First-principles data

According to a search for hops corrected in HSE06 (with a learned potential, which alone relaxed some or all structures), tetragonal NdAgCl$_4$ [I4$_1$/a] (ion: Cl, by: vacancy, directions: 1) has a Cl vacancy migration barrier along the lowest-energy path (HSE06) of 0.19 eV.